Calculated properties

An isolated sheet of B₂PN (strained -3% along both in-plane axes) was studied in AM05, where its E_vac − E_CBM equals 3.1 eV.

Within HSE06@PBE, an isolated sheet of BiSbS₃ (at the lattice parameters of BiSbSe₃) (remark: doubtful) is found to have an E_vac − E_CBM of 5.5 eV.

Within DFT (r2SCAN), a sheet of SnSe (-2% biaxial strain in its plane) (remark: doubtful: it relaxed to a cell whose proportions differ from the given one's by over 8%) is found to have an E_vac − E_CBM of 3.3 eV.

An isolated sheet of SnMgO₂ (uniaxial Δa/a_0 = -1.5%, with a the shortest lattice vector) was studied in PBE+D3 (remark: doubtful), where its E_vac − E_CBM equals 0.7 eV.

Within DFT-PBEsol, an isolated sheet of AsSbSe₂Te (remark: doubtful) is found to have an E_vac − E_CBM of 4.5 eV.

An isolated sheet of AsSbSTe₂ (strained -1.5% along both in-plane axes) was studied in AM05 (remark: doubtful), where its E_vac − E_CBM equals 4.6 eV.

Within HSE03, an isolated sheet of Sc₂Se₂Te (strained +0.75% along both in-plane axes) (remark: doubtful) is found to have an E_vac − E_CBM of 4.7 eV.

A sheet of HfSn3Se6S2 (-0.75% biaxial strain in its plane) was studied in DFT-PBEsol, where its E_vac − E_CBM equals 5.8 eV.